{"compound": "La2SiO4Te", "space_group": "Pbcm", "method": "r²SCAN", "total magnetic moment per atom [μ_B/atom]": 0.0}
{"compound": "NdGd(BO₃)₂", "space_group": "P2₁/m, no. 11", "method": "r²SCAN", "V/N [Å^3/atom]": 11}
{"compound": "Rb₂PdSe₂", "space_group": "Immm, no. 71", "method": "r²SCAN", "high-frequency dielectric constant": 5.71}
{"compound": "TiSi", "space_group": "Cmcm, no. 63", "method": "r²SCAN", "ΔH_f [eV atom⁻¹]": -0.8, "measured": "TiSi (Pnma): formation enthalpy = -164.6 kJ/mol, or -0.853 eV/atom (298 K)"}
{"compound": "Ca₂RuH₆", "space_group": "Fm3̄m, no. 225", "method": "PBEsol, quasi-harmonic to first order", "direction-averaged linear CTE at 300 K from PBEsol [ppm/K]": 18.1, "mode-averaged Grüneisen parameter at 300 K calculated with the PBEsol functional": 1.50}
{"compound": "Cs₂Rb₂MoO₅", "space_group": "C2, no. 5", "method": "r²SCAN", "ΔH_f [eV atom⁻¹]": -2.0}
{"compound": "BrF₃", "space_group": "Cmc2₁, no. 36", "method": "r²SCAN+rVV10", "ΔH_f [eV atom⁻¹]": -1.0}
{"compound": "Li2Si3B2O10", "space_group": "P3121", "method": "r²SCAN", "ΔH_f [eV atom⁻¹]": -2.8}